{"compound": "PbEu3Se4", "space_group": "Pmmm", "method": "r2SCAN+U, with Eu²⁺ and U = 5 eV", "position of the lowest unoccupied 4f level (r2SCAN+U) [eV]": 10.1, "top of the occupied 4f states (r2SCAN+U) [eV]": -0.2}
{"compound": "EuSO₃", "space_group": "P2₁/m, No. 11", "method": "r2SCAN+U, with Eu²⁺ and U = 5 eV", "position of the lowest unoccupied 4f level (r2SCAN+U) [eV]": 12.4, "top of the occupied 4f states (r2SCAN+U) [eV]": 1.6}